Formula, System, Theory, Remark, Result
"F adsorbed on clean Ir(111), coverage 1.3 nm⁻²", A = 0.76 nm² per surface cell, RPBE//r²SCAN+rVV10, r2SCAN+rVV10 missed its lab check on level shifts, work function 5.79 eV; change in work function from the unmodified surface 0.43 eV
adsorbed NH on the Hf/N-terminated (100) surface of HfN, lateral cell area: 1.03 nm², rev-vdW-DF2, the program warned about an electronic state, work function (1.0 per nm²) 3.33 eV; mean Bader charge per adsorbate (1.0 per nm²) -1.04 e